First-principles data

CoGaRuTa (No. 216), +2% biaxial strain parallel to (111), zero out-of-plane strain
functional: PBEsol+DMFT
largest lasting moment of a d shell in the paramagnet: 0.614 μB
largest instantaneous moment of a d shell: 1.509 μB
mass enhancement of the quasiparticles: 1.847

ordered Rb0.5K2.5As (No. 156)
functional: DFT-HSE06
calculated smallest direct gap: 0.758 eV